First-principles data

molybdenum tungsten oxide Mo$_2$WO$_9$ in P$\bar{3}$m1
functional: r2SCAN
remark: doubtful: the cell and its end members may not have kept one structure
WO$_3$–MoO$_3$ mixing energy (Pm$\bar{3}$m endmembers as reference): 1.381 meV/atom